Computed values

Formula  Space group  Case  Functional  Remark  Result
MnAu₂GeS₄  I-4  -  PET-OMat-S (machine-learned potential)  -  volume per atom 22.0 Å³ per atom
ZnK₂MgH₅F  I4mm  -  r2SCAN+D4  -  volume per atom 12.1 Å³ per atom
MgSe₂  C2/m  -  DFT (PBEsol)  -  lowest ω_opt(Γ) (< 0 if imaginary) 105.3 cm⁻¹
Sn₄Ag  Ccce  -  HSE06 hybrid DFT  -  lowest ω_opt(Γ) (< 0 if imaginary) 15.04 cm⁻¹
BeMgSi2As4  I-42m  -  r2SCAN meta-GGA  -  formation enthalpy -0.29 eV atom⁻¹
AuKS  Cmcm  -  r2SCAN meta-GGA  without LO-TO splitting  maximum zone-center phonon frequency (no LO-TO splitting) 326 cm⁻¹
Sc₆O  P-31m  -3% strain applied along the [0001] axis  r2SCAN-L  -  volume per atom 20.4 Å³ per atom
Ag₄PtCu  C2/m  -  DFT-LDA  -  lowest ω_opt(Γ) (< 0 if imaginary) 67.42 cm⁻¹
Si5Ge  I-4m2  -  GFN1-xTB (tight binding)  -  volume per atom 22.3 Å³ per atom
Al₂RuTiSc₂  I4mm  -  r2SCAN meta-GGA  -  volume per atom 17.2 Å³ per atom
Ca6SiGeO2  Fm-3m  -  DFT (PBEsol)  -  G_Hill 53.60 GPa; isotropic Young's modulus in the Voigt–Reuss–Hill (VRH) scheme 125.8 GPa; ω_max(Γ) of the simulation cell 392.1 cm⁻¹; Poisson's ratio (Voigt–Reuss–Hill average) 0.174; polycrystalline longitudinal sound velocity 6.682 km s⁻¹; transverse sound velocity v_t of the polycrystalline aggregate 4.198 km s⁻¹
Ag₄Sc₃Y  P4/mmm  -  AM05  doubtful: it includes the strain energy of another functional's geometry  formation enthalpy -0.29 eV atom⁻¹